Calculated properties

## InAsO4 in I41/amd
DFT-r2SCAN results
maximum phonon frequency: 944 cm^-1
highest zone-center longitudinal optical phonon frequency: 927 cm^-1
average phonon frequency ⟨ω⟩: 388 cm^-1
Debye temperature from the first moment of the phonon density of states: 745 K
largest phonon band gap: 240 cm^-1
zero-point vibrational energy: 72.2 meV atom⁻¹